the gas-phase dissociative ionization e⁻ + RuOI → RuI + O⁺ + 2 e⁻ by B2GP-PLYP-D3(BJ)//ωB97X-D3(BJ) (remark: not checked against measurements; a ground state's spin is unsure) → 0 K thermochemical limit for the reaction 18.56 eV
gas-phase dissociative ionization e⁻ + InMe2(acac) → InMe2⁺ + acac + 2 e⁻, acac: acetylacetonato by ωB97M-V//ωB97X-D3(BJ) (remark: not checked against measurements) → 0 K thermochemical limit for the reaction 9.93 eV
dissociative attachment process e + SnFCl → F⁻ + SnCl in the gas phase by CCSD(T)//ωB97X-D3(BJ) (remark: not checked against measurements) → 0 K thermochemical limit for the reaction 1.77 eV
gas-phase dissociative ionization e⁻ + Ga(O)Me → GaMe⁺ + O + 2 e⁻ by r2SCAN-D4//ωB97X-D3(BJ) (remark: not checked against measurements) → 0 K thermochemical limit for the reaction 12.31 eV